Calculated properties

Within r2SCAN+rVV10, Mg and Ge co-doped wurtzite AlN (4.17% and 4.17% of cation sites, respectively) (unstressed, one Al44Mg2Ge2N48 SQS, uniform polarity inversion across the flat-layer hexagonal state) is found to have a transition-state volume per cation of 19.77 Å3, a c/a ratio in the transition-state geometry of 1.300 and a calculated band gap (at the transition state) of 3.3 eV.
Within r2SCAN+rVV10, Zn and Mo co-doped wurtzite GaN (37.5% and 12.5% of cation sites, respectively) (unstressed, one Ga24Zn18Mo6N48 SQS, uniform polarity inversion across the flat-layer hexagonal state) (remark: an electronic state is unsure) is found to have a transition-state volume per cation of 22.88 Å3 and a c/a ratio in the transition-state geometry of 1.418.
antipolar orthorhombic (Pbca) HfO2 with Er on 6.25% of the cation sites and compensating vacancies on 1.56% of the O sites (clamped to the polar phase's (111) plane at 0% biaxial strain, in its own lowest orientation, one quasi-random Hf30Er2O63 cell) was studied in r2SCAN+rVV10, where its average volume per cation equals 33.35 Å3 and its mean of the two in-plane normal stresses (positive in tension) equals 0.6 GPa.
Within r2SCAN+rVV10, Zn and Zr co-doped wurtzite AlN (16.7% and 16.7% of cation sites, respectively) (+2% biaxially strained (0001) film, disorder represented by a single Al32Zn8Zr8N48 SQS, concerted polarization flip through the flat-layered hexagonal structure) is found to have a transition-state volume per cation of 21.14 Å3, a c/a ratio in the transition-state geometry of 1.377 and a calculated band gap (at the transition state) of 0.9 eV.
Within r2SCAN+rVV10, Mg and Ge co-doped wurtzite AlN (16.7% and 16.7% of cation sites, respectively) (unstressed, one Al32Mg8Ge8N48 SQS, uniform polarity inversion across the flat-layer hexagonal state) is found to have a transition-state volume per cation of 20.34 Å3, a c/a ratio in the transition-state geometry of 1.281 and a calculated band gap (at the transition state) of 2.2 eV.
Within r2SCAN+rVV10, layered hexagonal phase of GaN containing lithium at 16.7% and tantalum at 16.7% of the cation sites, constrained to stay flat (zero stress, one Ga32Li8Ta8N48 special quasirandom structure (SQS)) is found to have an average volume per cation of 22.64 Å3 and a lattice constant ratio (c/a) of 1.351.
Within r2SCAN+rVV10, Pca2_1 HfO2 with 12.5 cat.% Y clustered on adjacent cation sites and compensating V_O on 3.12% of O sites (unstressed, Hf28Y4O62 simulation cell, uniform polarization switching through a tetragonal intermediate structure) is found to have a transition-state volume per cation of 33.69 Å3 and a calculated band gap (at the transition state) of 4.7 eV.
Within r2SCAN+rVV10, In/Gd co-doped rocksalt AlN with 4.17% In and 4.17% Gd on the cation sites (zero stress, one Al44In2Gd2N48 special quasirandom structure (SQS)) is found to have an average volume per cation of 17.53 Å3.
Sc/W co-doped orthorhombic Pbcn ZrO2 with 12.5% Sc and 6.25% W on the cation sites (zero stress, one Zr26Sc4W2O64 special quasirandom structure (SQS)) was studied in r2SCAN+rVV10, where its average volume per cation equals 36.32 Å3.
non-polar orthorhombic (Pbcn) HfO2 with Sr on 6.25% of the cation sites and Mo on 6.25% of the cation sites (stress-free, one quasi-random Hf28Sr2Mo2O64 cell) was studied in r2SCAN+rVV10, where its average volume per cation equals 36.07 Å3.
Ca+Ge co-substituted AlN in the zinc blende structure (cation site fractions: Ca 4.17%, Ge 4.17%) (zero stress, one Al44Ca2Ge2N48 special quasirandom structure (SQS)) was studied in r2SCAN+rVV10, where its average volume per cation equals 21.33 Å3.
polar orthorhombic (Pca21) ZrO2 with Ba on 6.25% of the cation sites and compensating vacancies on 3.12% of the O sites ((001) film at +2% biaxial strain, one quasi-random Zr30Ba2O62 cell, lowest unconstrained path found for polarization reversal in 32 formula units) was studied in r2SCAN+rVV10, where its transition-state volume per cation equals 35.40 Å3 and its calculated band gap (at the transition state) equals 4.1 eV.